In4HgTe3 (P2/c)
functional: hybrid DFT (HSE06)
calculated band gap with spin-orbit coupling: 0.00 eV

K3Nb3O6(BO3)2 (P-62m)
functional: DFT (r2SCAN)
electrons per atom (filled shells, K 3p): 6.0
band centre from the valence band top (filled shells, K 3p): -11.38 eV
electrons per atom (filled shells, Nb 4d): 2.5
band centre from the valence band top (filled shells, Nb 4d): -3.66 eV
electrons per atom (filled shells, B 2p): 1.1
band centre from the valence band top (filled shells, B 2p): -4.33 eV

GaH2P3O10·2H2O (P2/c)
functional: r2SCAN+rVV10
hole density of states mass: 7.6 m_e
effective density of valence states at 300 K: 5.3e+20 per cm³
distance to the next valence band: 0.00 eV

TbMg (Pm-3m)
functional: DFT (r2SCAN)
mean interband ε2 from 800 to 2500 nm: 23

PtTiCa (P4/nmm)
functional: DFT (r2SCAN)
colour CIELAB (L*): 71
colour CIELAB (a*): 6
colour CIELAB (b*): 10
colour CIELAB (C*): 12

PaLaPbO2 (I4mm)
functional: DFT (r2SCAN)
field gradient Vzz (Pb): -38.3 ×10²¹ V/m²
field gradient's asymmetry (Pb): 0.00
field gradient Vzz (La): -4.15 ×10²¹ V/m²
field gradient's asymmetry (La): 0.00
quadrupole coupling size (La): 20.7 MHz
highest NQR line (La): 4.43 MHz

PaTlSiO5 (C2/c)
functional: DFT (r2SCAN)
energy above hull: 52 meV/atom
cohesive energy: 6.35 eV/atom
density: 7.03 g/cm³
formation energy with spin-orbit coupling: -2.926 eV/atom

NiCo2O4 (Imma)
functional: r2SCAN+U
Neel temperature: 78 K
mean field temperature: 124 K
Curie Weiss temperature: -75 K
magnon bandwidth: 50 meV
fastest magnon speed: 16 km/s
slowest magnon speed: 8.2 km/s